{"compound": "cubic diamond (carbon)", "system": "substitutional Te impurity (Te(C)), charge state +1, 1 unpaired electron, free-carrier scattering neglected", "method": "r2SCAN + T-matrix and Boltzmann transport", "remark": "this method missed its lab check on dopants that give free carriers; leaves out scattering by the defect's spin or reorientation", "lattice thermal conductivity at 300 K (1e17 defects/cm³) [W/(m K)]": 2300, "lattice thermal conductivity at 300 K (1e18 defects/cm³) [W/(m K)]": 2070, "lattice thermal conductivity at 300 K (1e19 defects/cm³) [W/(m K)]": 1240, "lattice thermal conductivity at 300 K (1e20 defects/cm³) [W/(m K)]": 352}
{"compound": "4H-SiC", "space_group": "P63mc", "system": "interstitial N, 4H polytype, charge -1, no free-carrier scattering, averaged over directions", "method": "PBEsol (partly with r2SCAN force constants) + T-matrix and Boltzmann transport", "remark": "the same calculation in r2SCAN missed its lab check on dopants that give free carriers; the defect's scattering is probably a little low; from a small supercell, whose images affect the defect strongly", "lattice thermal conductivity at 300 K (1e17 defects/cm³) [W/(m K)]": 422, "lattice thermal conductivity at 300 K (1e18 defects/cm³) [W/(m K)]": 401, "lattice thermal conductivity at 300 K (1e19 defects/cm³) [W/(m K)]": 317, "lattice thermal conductivity at 300 K (1e20 defects/cm³) [W/(m K)]": 159}
{"compound": "zinc-blende InAs", "space_group": "F-43m", "system": "Br on As's site, charge +2, no free-carrier scattering, 1e20 defects/cm³", "method": "r2SCAN + T-matrix and Boltzmann transport", "remark": "this method missed its lab check on dopants that give free carriers; the host's gap nearly or wholly closes in this functional", "lattice thermal conductivity at 300 K (with only the defect's mass change) [W/(m K)]": 24.1}
{"compound": "zinc blende aluminum antimonide", "system": "Ta at the Al position (Ta(Al)), charge q = 0, 2S = 2, n_def = 1×10²⁰ cm⁻³", "method": "PBEsol (partly with r2SCAN force constants) + T-matrix and Boltzmann transport", "remark": "the same calculation in r2SCAN missed its lab check; leaves out scattering by the defect's spin or reorientation", "lattice thermal conductivity at 300 K (free paths limited by boundaries to 20 nm) [W/(m K)]": 3.63, "lattice thermal conductivity at 300 K (free paths limited by boundaries to 100 nm) [W/(m K)]": 6.79, "lattice thermal conductivity at 300 K (free paths limited by boundaries to 1000 nm) [W/(m K)]": 11.3}
{"compound": "β-Ga2O3", "space_group": "C2/m", "system": "Pb on Ga's site, octahedral Ga site, charge +1, no free-carrier scattering, 1e20 defects/cm³, axes b < c < a", "method": "r2SCAN + T-matrix and Boltzmann transport", "remark": "this method missed its lab check on dopants that give free carriers; the defect's scattering is probably a little low", "lattice thermal conductivity at 300 K (along a) [W/(m K)]": 10.8, "lattice thermal conductivity at 300 K (along b) [W/(m K)]": 17.6, "lattice thermal conductivity at 300 K (perpendicular to a and b) [W/(m K)]": 13.6}
{"compound": "diamond cubic silicon", "system": "interstitial B (B(i)), -1 charge state, excluding phonon scattering by free carriers", "method": "HSE06 (partly with r2SCAN force constants) + T-matrix and Boltzmann transport", "remark": "the same calculation in r2SCAN missed its lab check on dopants that give free carriers; rough, as its electronic state depends on the k-points", "lattice thermal conductivity at 300 K (1e17 defects/cm³) [W/(m K)]": 173, "lattice thermal conductivity at 300 K (1e18 defects/cm³) [W/(m K)]": 170, "lattice thermal conductivity at 300 K (1e19 defects/cm³) [W/(m K)]": 144, "lattice thermal conductivity at 300 K (1e20 defects/cm³) [W/(m K)]": 79.6}
{"compound": "zinc-blende AlP", "space_group": "F-43m", "system": "interstitial H, charge -1, no free-carrier scattering, 1e20 defects/cm³", "method": "HSE06 (partly with r2SCAN force constants) + T-matrix and Boltzmann transport", "remark": "the same calculation in r2SCAN missed its lab check on dopants that give free carriers; the defect's scattering is probably a little low; rough, as an atom is too loosely held to be harmonic", "lattice thermal conductivity at 300 K (with only the defect's force-constant change, as if it had no mass) [W/(m K)]": 45.2}
{"compound": "zinc blende gallium arsenide", "system": "interstitial Ti (Ti(i)), +1 charge state with 3 unpaired e⁻, excluding scattering by free carriers", "method": "r2SCAN + T-matrix and Boltzmann transport", "remark": "this method missed its lab check on dopants that give free carriers; the defect's scattering is probably a little low; leaves out scattering by the defect's spin or reorientation", "lattice thermal conductivity at 300 K (1e17 defects/cm³) [W/(m K)]": 42.5, "lattice thermal conductivity at 300 K (1e18 defects/cm³) [W/(m K)]": 42.3, "lattice thermal conductivity at 300 K (1e19 defects/cm³) [W/(m K)]": 39.8, "lattice thermal conductivity at 300 K (1e20 defects/cm³) [W/(m K)]": 28.1, "lattice thermal conductivity at 300 K (1e21 defects/cm³) [W/(m K)]": 12.8}
{"compound": "rutile SnO2", "space_group": "P42/mnm", "system": "Cu on Sn's site, charge -1, 2 unpaired electrons, no free-carrier scattering, 1e20 defects/cm³, averaged over directions", "method": "PBEsol (partly with r2SCAN force constants) + T-matrix and Boltzmann transport", "remark": "the same calculation in r2SCAN missed its lab check on dopants that give free carriers; the defect's scattering is probably a little low; leaves out scattering by the defect's spin or reorientation", "lattice thermal conductivity at 300 K (with only the defect's force-constant change) [W/(m K)]": 32.7}
{"compound": "ZnInGaO4", "space_group": "R3m", "system": "W on In's site, ordered model, charge +2, 1 unpaired electron, no free-carrier scattering, 1e20 defects/cm³", "method": "HSE06 (partly with r2SCAN force constants) + T-matrix and Boltzmann transport", "remark": "the same calculation in r2SCAN missed its lab check on dopants that give free carriers; the defect's scattering is probably a little low; leaves out scattering by the defect's spin or reorientation; the change in the bonds probably reaches beyond the atoms calculated; the real, disordered material conducts heat much less well", "lattice thermal conductivity at 300 K (perpendicular to c) [W/(m K)]": 21.3, "lattice thermal conductivity at 300 K (along c) [W/(m K)]": 14.9}
{"compound": "zinc blende boron arsenide", "system": "interstitial Si (Si(i)), charge state 0, 1×10²⁰ defects per cm³", "method": "r2SCAN + T-matrix and Boltzmann transport", "remark": "this method missed its lab check; its structure depends on the supercell's size", "lattice thermal conductivity at 300 K (free paths limited by boundaries to 20 nm) [W/(m K)]": 16.0, "lattice thermal conductivity at 300 K (free paths limited by boundaries to 100 nm) [W/(m K)]": 34.3, "lattice thermal conductivity at 300 K (free paths limited by boundaries to 1000 nm) [W/(m K)]": 51.8}
{"compound": "c-boron nitride", "system": "Zr at the B position (Zr(B)), charge-neutral, 1 unpaired spin", "method": "r2SCAN + T-matrix and Boltzmann transport", "remark": "this method missed its lab check; leaves out scattering by the defect's spin or reorientation; the force constants are rough", "lattice thermal conductivity at 300 K (1e17 defects/cm³) [W/(m K)]": 807, "lattice thermal conductivity at 300 K (1e18 defects/cm³) [W/(m K)]": 767, "lattice thermal conductivity at 300 K (1e19 defects/cm³) [W/(m K)]": 593, "lattice thermal conductivity at 300 K (1e20 defects/cm³) [W/(m K)]": 244, "lattice thermal conductivity at 300 K (1e21 defects/cm³) [W/(m K)]": 55.9}
{"compound": "zinc blende boron phosphide", "system": "Na at the B position (Na(B)), charge state +1, 1 unpaired electron, off-center Na, free-carrier scattering neglected", "method": "r2SCAN + T-matrix and Boltzmann transport", "remark": "this method missed its lab check on dopants that give free carriers; leaves out scattering by the defect's spin or reorientation; rough, as its spin state depends on the k-points; rough, as an atom is too loosely held to be harmonic; its structure depends on the supercell's size", "lattice thermal conductivity at 300 K (1e17 defects/cm³) [W/(m K)]": 459, "lattice thermal conductivity at 300 K (1e18 defects/cm³) [W/(m K)]": 432, "lattice thermal conductivity at 300 K (1e19 defects/cm³) [W/(m K)]": 319, "lattice thermal conductivity at 300 K (1e20 defects/cm³) [W/(m K)]": 122, "lattice thermal conductivity at 300 K (1e21 defects/cm³) [W/(m K)]": 27.5}